Calculated properties

* the gas-phase dissociative ionization e⁻ + BFBr2 → BFBr + Br⁺ + 2 e⁻: r²SCAN-D4//ωB97X-D3(BJ) (remark: not checked against measurements) 0 K thermochemical threshold energy 16.03 eV
* Si at the coincidence interface of Ir(111) with N-terminated TiN(111), one solute atom per 1.02 nm², matched at 16:13 surface cells, rotated by 13.9°, TiN strained by 0.8% and 0.8%: r2SCAN (remark: not checked against measurements; an idealized interface, with no sites tried inside the TiN) surface segregation energy, substitutional solute in bulk Ir to the TiN fracture surface, negative if bound -1.01 eV
* Mo3Si in Pm-3n, Al on Si's site: r2SCAN Ω_rel (supercell size: 216 sites) 2.3 Å^3, shortest defect–Mo distance 2.75 angstrom, net atomic charge of the Al defect atom from Bader analysis 1.38 e
* atomically rough fcc Cu(100) (Cu adatoms on random lattice sites, θ = 0.25 ML), mean of 2 samples, 102 Å² surface cell: r²SCAN + Boltzmann transport (remark: this method missed its lab check) diffuse scattering fraction 1 - p (0 for specular scattering) 0.389, one surface's contribution to (ρ − ρ_0)d in a thick film 4.44 μΩ cm nm
* alpha-quartz silicon(IV) oxide in P3_221, C_Si–Sn_Si center, charge 0, C1 symmetry, atom: the defect's C, with 4 O as neighbours: r2SCAN (remark: the structure may be metastable in r2SCAN) ω_E (stiffest axis, all other atoms clamped) 960 1/cm, Einstein-oscillator wavenumber ν̃_E for one atom vibrating along its second-stiffest axis in an otherwise rigid lattice 947 1/cm, lowest principal Einstein frequency of the atom with the rest of the lattice held fixed 915 1/cm
* hydroxylated (-111) surface of monoclinic HfO2, bearing 2.3 terminal and 2.3 bridging OH groups per square nanometre, reaction O-H* + MoCl5 → O-MoCl4* + HCl (first ligand exchange), 1.31 nm² cell: rev-vdW-DF2//r²SCAN+rVV10 (remark: not checked against measurements; other bonds change too) energy change on going from the separated reactants to the separated products -1.20 eV
* O dangling bond backed by a single Hf near the interface of amorphous HfO2 deposited on monolayer MoS2, 2.0 Å into the amorphous HfO2 from interface 1: HSE06+D3(BJ) (remark: one site in one model; this method missed its lab check) energy separation from the monolayer MoS2 VBM up to the (+1/-1) transition level 0.89 eV, transition level below conduction band of monolayer MoS2 (+1/-1) 1.23 eV, (+1/-1) charge transition level above the VBM of amorphous HfO2 1.72 eV, E_CBM(a-HfO2) − ε(+1/-1) 3.83 eV
* lone nickel adatom on suspended monolayer 1H-WS2 with one oxygen dopant replacing an S atom of the upper face, where it lands from below: r²SCAN+rVV10 (remark: this method missed its lab check) height relative to the layer mid-plane (negative below) -2.52 angstrom
* the 180° domain wall on (010) in polar orthorhombic (Pca21) Hf0.5Zr0.5O2, with the tetragonal pattern kept and the polar layers in register, cations ordered in planes that alternate along c: HSE06 on r²SCAN+rVV10 geometries (remark: not checked against measurements) areal energy density of the domain wall 321.6 mJ/m², barrier for the whole wall to move one step, with oxygen staying in its cation tetrahedron 43.3 mJ/m²
* a-InGaZnO (In:Ga:Zn = 1:4:1), O atom (bonded to 1 In and 2 Ga; 3.60 Å from the defect) at interstitial H (charge +1; as a hydroxyl; nearest metals Ga at 2.4 Å, Ga at 2.5 Å, Ga at 2.6 Å, Ga at 2.6 Å and In at 2.7 Å): HSE06 on r²SCAN geometries (remark: such values missed their lab check; a learned potential made the glass) NQCC C_Q for ¹⁷O 4.08 MHz
* interstitial C at the asymmetric 61.9° grain boundary (1 -5 5)/(-7 -1 1) (Σ17) in fluorite CoSi2, site ranked 76 of 107 from the most stable by a learned potential, 0.99 solute atoms per nm²: r2SCAN (remark: not checked against measurements; may depend on the cell's size) segregation energy ΔE_seg from the energetically preferred site in bulk CoSi2 (negative = attractive) 0.89 eV
* aqueous half-reaction [Ru(OH)5(H2O)]⁻ + H⁺ + e⁻ ⇌ [Ru(OH)4(H2O)2]⁻: ωB97M-V/SMD//B3LYP-D4 with no outer waters (remark: this method missed its lab check; the method's mean absolute error on like measurements is 0.49 V) E° vs SHE 0.52 V
* β-trisilicon tetranitride in P6_3/m, Mg_Si–P_Si center, charge -1, C1 symmetry, atom: the defect's P, with 4 N as neighbours: r2SCAN (remark: further local modes may be missing) ω_E (stiffest axis, all other atoms clamped) 733 1/cm, Einstein-oscillator wavenumber ν̃_E for one atom vibrating along its second-stiffest axis in an otherwise rigid lattice 615 1/cm, lowest principal Einstein frequency of the atom with the rest of the lattice held fixed 579 1/cm
* single N atom inserted into amorphous WSi2, mean over cells: r²SCAN on a learned potential's geometries (remark: a learned potential made the glass) mean hop length along the easiest endless path 1.1 Å
* tin solute at the Σ3[1-10](111) symmetrical tilt grain boundary in body-centered cubic molybdenum, substituting on the most open Mo site, one solute atom per 0.69 nm²: r2SCAN (remark: this method missed its lab check) energy of the segregated solute minus that of the solute on a substitutional site in bulk Mo -1.13 eV
* stack of SiO2 on Si3N4 (model 2), interface 2: HISS (remark: one small model of the interface; the same calculation in HSE06 missed its lab check) valence band offset, VBM of amorphous Si3N4 minus VBM of amorphous SiO2 2.86 eV, conduction band offset (CBO) of amorphous SiO2 relative to amorphous Si3N4, positive if the SiO2 CBM is higher 0.41 eV